Computed values

With r2SCAN, we obtain for a Bi substitutional on Al in rhombohedral aluminium fluoride a Bader charge on Bi for defect charge state q = +2 of 3.08 e, a Bader charge on Bi for defect charge state q = +1 of 2.65 e, a Bader charge on Bi for defect charge state q = 0 of 2.34 e, a Bader charge on Bi for defect charge state q = -1 of 1.68 e and a Bader charge on Bi for defect charge state q = -2 of 1.03 e.